DFT results

We ran LAK on r2SCAN geometries on a Ga atom (bonded to 4 O; 3.87 Å from the defect) at an O vacancy holding one H (charge +1; as H on metal; the missing O was bonded to 3 Ga and 1 Zn; nearest metals Ga at 2.1 Å, Zn at 2.2 Å, Ga at 2.4 Å, Ga at 2.5 Å and Ga at 3.1 Å) in underdense amorphous InGaZnO4 of density 5.53 g/cm³ (remark: such values missed their lab check; a learned potential made the glass; the structure isn't a minimum in HSE06) and found that its ⁷¹Ga C_Q is 15.8 MHz.